DFT results

[HSE06+D3] CO₂ phase III, (010) plane strained biaxially by +0.75%: calculated lowest direct bandgap = 8.755 eV, E_strain = -0.091 meV/atom, average of the two in-plane principal stresses (tension taken as positive) = 0.103 GPa
[HSE06 hybrid DFT] Zn₇BeSe₇Te (space group No. 156): calculated lowest direct bandgap = 1.449 eV